First-principles data

orthorhombic perovskite YScO₃, under biaxial strain of +4.5% in the (001) plane by PBE → atomic volume 13.2 Å³/atom